{"compound": "Ga6PAs5", "space_group": "C2", "system": "(100) surface, 17.9 Å film", "method": "HSE12", "electron affinity [eV]": 3.77}
{"compound": "CaLa₂Ru", "space_group": "C2/m, #12", "system": "(100) surface, 6.3 Å film", "method": "HSE12", "remark": "doubtful", "electron affinity [eV]": 2.46}
{"compound": "Li₂TlCl₃", "system": "(010) slab, about 8 Å thick (on the ordered crystal's own axes)", "method": "DFT-r2SCAN", "electron affinity [eV]": 2.82}
{"compound": "Rb₄IrO₄", "space_group": "I4/m, #87", "system": "(100) surface, 4.1 Å film", "method": "DFT-HSE06", "remark": "not the ground state", "electron affinity [eV]": 1.19}